With DFT (PBE), we obtain for the (010) surface of LuRuB4 in Pbam (5.7 Å film) a surface formation energy of 2.93 J m⁻².
Calculations on the (10-10) surface of V2AlC MAX phase in P63/mmc (10.1 Å film) with DFT (PBE) yield a surface formation energy of 3.02 J m⁻².